Calculated properties

Crystal	Symmetry	Case	experiment	Theory	Result
Rb2MoO2S2	C2/c	V substituting for Mo, 1 in 4	-	BLYP+U	cell spin magnetic moment 1.003 μB; largest atomic spin magnetic moment 0.291 μB
tetragonal MgTiZn	P4/nmm, tetragonal	Ca(Mg) defect, 1 out of 8	-	HSE06	substitution energy 0.35 eV
B1 plutonium monoantimonide	-	-	ordered moment = 0.63 μB (for Pu)	LDA (VWN)	density of states within about 0.2 eV of the Fermi energy 4.777 states/eV per atom; average electron speed at the Fermi level 0.600 10⁵ m/s; spin polarization P close to the Fermi level 97.32 %; largest atomic spin magnetic moment 4.850 μB
trigonal Ru₅RhPt₂	P3m1, trigonal	-	-	MS0	density of states within about 0.2 eV of the Fermi energy 0.976 states/eV per atom